Calculations on the reaction [C6H5N]H* + Hf(NMe2)4 → [C6H5N]Hf(NMe2)3* + HNMe2 (Hf(NMe2)4 = tetrakis(dimethylamido)hafnium) at a full inhibitor layer of aniline (bound by aniline + OH* → C6H6N* + H2O; 4.2 per nm²) on a-HfO₂ with an OH site density of 6.7 sites/nm² (supercell area of 1.19 nm²) with r²SCAN+rVV10 (remark: an unconfirmed saddle; one patch of a glass that a learned potential made) yield a shorter reacting H-N distance at the transition state of 1.27 Å, a larger reactive H-N separation at the transition state of 1.36 Å, a shorter reacting Hf-N distance at the transition state of 2.22 Å and a larger reactive Hf-N separation at the transition state of 3.74 Å.
Calculations on H2 adsorbed on a full inhibitor layer of acetylacetone (enol) (bound by Hacac + OH* → C5H7O2* + H2O; 3.1 per nm²) on a-Ta₂O₅ with an OH site density of 4.7 sites/nm² (supercell area of 1.27 nm²) with transition-state theory on r²SCAN+rVV10 (remark: this method missed its lab check on layers' densities and losses; one patch of a glass that a learned potential made; the slab has a lower form) yield an Arrhenius parameter E_a of molecular desorption at 250 °C of 0.00 eV, a log10 of the desorption prefactor of the molecularly adsorbed species in s⁻¹ at 250 °C of 12.5, a log10 k_des (k_des in s⁻¹) for desorption of the intact molecule at 150 °C of 12.5, a log10 k_des (k_des in s⁻¹) for desorption of the intact molecule at 250 °C of 12.5, a log10 k_des (k_des in s⁻¹) for desorption of the intact molecule at 350 °C of 12.5 and a log10 k_des (k_des in s⁻¹) for desorption of the intact molecule at 450 °C of 12.5.
With RPBE on PBEsol geometries, we obtain for Cu-site Ge impurity at the edge dislocation (b = 1/2⟨110⟩) in Cu (Fm-3m) (b = 1/2⟨110⟩, ξ ∥ ⟨112⟩, (111) glide plane, defect repeated periodically every 8.7 Å along the line) (remark: the same calculation in r2SCAN missed its lab check) an E_b to the dislocation, positive if attractive of 0.13 eV.
With HSE06 on r²SCAN+rVV10 geometries, we obtain for Al₀.₇₅Sc₀.₂₅N (wurtzite), La content 16.7% of cation sites ((0001) film, in-plane biaxial strain -3%, a single quasi-random Al₂₈Sc₁₂La₈N₄₈ configuration, best (lowest) unconstrained path found for reversing P in 48 f.u.) (remark: not checked against measurements; the path passes a structure below both polar states; the saddle is unconfirmed) an energy barrier for polarization reversal of 11.5 meV per formula unit.
With r²SCAN, we obtain for an O atom (bonded to 4 In; 2.82 Å from the defect) at interstitial H (charge -1; as H on metal; nearest metals In at 1.9 Å, In at 2.3 Å, In at 2.9 Å, Ga at 3.1 Å and Ga at 3.4 Å) in a-In–Ga–Zn–O with cation ratio In:Ga:Zn = 10:1:1 (remark: not checked against measurements; a learned potential made the glass; usually not the lowest form at this charge; without the cell's charged background, about 0.2 eV higher per unit of positive charge; with the core hole its sign may differ) a ΔE_B(O 1s, initial state) with respect to the pristine-film O average of -0.19 eV and an initial-state O 1s core-level binding energy shift relative to the same atom in the defect-free structure of -0.03 eV.
With HSE, we obtain for the Al–B complex (AlSi–BSi) in diamond cubic Si (Fd-3m) (charge -1, spin 1/2, about C3v symmetry, nucleus: Si with 4 Si at 2.36 to 2.37 Å, 6.11 Å from the atom with the most spin, mean of 3 alike) (remark: probably depends on the cell's size; the isotropic part lacks core polarization) an eigenvalue of A(²⁹Si) closest to zero of -0.69 MHz, an intermediate-magnitude principal value of the ²⁹Si hyperfine tensor of -0.78 MHz and a largest-magnitude principal value of the ²⁹Si hyperfine tensor of -9.21 MHz.
Calculations on the reaction Si-N + H2S → Si-SH + H-N of one molecule with one Si-N bond in vitreous Si₃N₄ (for one representative 1.74 Å Si–N bond, attacked Si coordinated by 4 N, leaving N by 3 Si, at 109° and 130° to the breaking bond) with r²SCAN+rVV10 (remark: this method missed its lab check on reaction energies; a learned potential made the glass; other bonds change too; the attacked bond doesn't fully break) yield a ΔE_r with respect to the isolated gas molecule and the empty glass host (exothermic if < 0) of 2.67 eV.
With PBE0-D3(BJ)//ωB97X-D3(BJ), we obtain for the gas-phase electron-impact dissociative ionization e + VOF₃ → VOF₂⁺ + F + 2e (remark: not checked against measurements) a thermodynamic threshold energy at 0 K of 15.21 eV.
Calculations on gaseous FeCp(CO)2 (name: dicarbonyl(cyclopentadienyl)iron) with ωB97X-D3(BJ) yield a shortest central atom–ligand distance d(Fe–C) of 1.780 Å, a largest Fe–C separation between centre and ligand of 2.144 Å, a θ(C–Fe–C) of 95 deg and a C–Fe–Cp bond angle of 129 deg.
Calculations on substitutional Mo on the Ru site in amorphous Ru₇₀Ta₃₀ (sample mean, one value per site) with PBEsol on r²SCAN geometries (remark: not checked against measurements; a learned potential made the glass; sites were chosen for an easy hop of the host's atom) yield a vacancy exchange barrier with a neighboring Ru vacancy of 0.30 eV.
Calculations on Pt₁₁Zr₉ (I4/m) (geometry optimized at the r²SCAN level) with LAK + Boltzmann transport with a constant mean free path (remark: the same calculation in r2SCAN missed its lab check; the mean Hall coefficient's sign depends on the scattering that is assumed) yield an ordinary low-field Hall coefficient R_H for B ∥ a at 295 K (negative for electrons) of -0.145 ×10⁻¹⁰ m³/C, a low-field ordinary Hall coefficient R_H at 295 K for B ∥ c of 2.49 ×10⁻¹⁰ m³/C and an ordinary R_H at 295 K (low-field limit, directional average, negative if electron-like) of 0.732 ×10⁻¹⁰ m³/C.
Calculations on ion-pair production in the gas phase (e + CCl₂I → CCl₂⁺ + I⁻ + e) with CCSD(T)//ωB97X-D3(BJ) (remark: not checked against measurements) yield a thermodynamic threshold energy at 0 K of 7.83 eV.